AgNOF4 (P2_1/m, no. 11) was studied in r2SCAN meta-GGA, where its ΔHf equals -0.9 eV/atom. Within r2SCAN meta-GGA, FePtSi (Pnma, no. 62) is found to have a degree of spin polarisation of a current flowing in the best direction of 27 %, a maximum altermagnetic spin splitting of 0.49 eV, an average altermagnetic spin splitting of 0.069 eV and an energy gain of the most stable altermagnetic configuration over the lowest non-altermagnetic one of 2.2 meV per magnetic atom. Within HSE06 hybrid DFT, MgReO3 (P-1, no. 2) is found to have a largest atomic magnetic moment of 0.99 μB and a saturation magnetisation μ_0M_s of 0.00 T. Within HSE06+D3, GaTe2O4F3 (Pc, no. 7) is found to have a cell volume per atom of 16 Å³ per atom. Within r2SCAN meta-GGA, ThMn3Al2 (P6/mmm, no. 191) is found to have a net magnetization of 0.0 μ_B/atom. Within DD-r2SCANH, Al2O3 (Cc) is found to have a calculated band gap Eg of 8.2 eV. Experiment gives Al2O3 (α (corundum), R-3c) a band gap of 9.0 eV (approximate value). Within r2SCAN meta-GGA, GaOsO4 (Cmmm, no. 65) is found to have a cell volume per atom of 10 Å³ per atom. The (001) surface of LiMg2Fe3O4(BO3)2 (Pbam) was studied in r2SCAN+U (remark: may be polar), where its surface energy γ equals 1.4 J/m^2.